Ta-substituted rutile GeO2 (P42/mnm) ([Ta] = 7.5×10²⁰ cm⁻³, 2.08% of Ge sites) (without spin-orbit coupling, periodic arrangement of neutral dopant atoms, undoped bulk r2SCAN cell dimensions) was studied in TASK on r²SCAN geometries (remark: not checked against measurements), where its centre energy of the second-lowest minority-spin Ta d band in the conduction band relative to Ev equals 6.42 eV, its bottom of the second-lowest minority-channel Ta d state in the conduction band, referenced to the valence band top equals 6.33 eV, its E_max of the second-lowest minority-spin Ta d level in the CB, referenced to the valence band maximum equals 6.64 eV, its occupation of the second-lowest resonant Ta d level in the conduction band, spin-minority channel equals 0.0 % and its Ta character of the second-lowest minority-spin Ta-d level in the CB equals 68 %.